Simulation summary

At the GGA-PBEsol level, LaY3Ag2 (P4/mmm) shows an out-of-plane (c-axis) ρλ product of 22.11 10⁻¹⁶ Ω m², a polycrystalline Poisson's ratio ν (Hill average) of 0.273, a polycrystalline longitudinal elastic wave velocity v_l of 3.640 km/s, a S-wave velocity of the polycrystalline material of 2.033 km/s and a Debye characteristic temperature from elastic data of 226.6 K.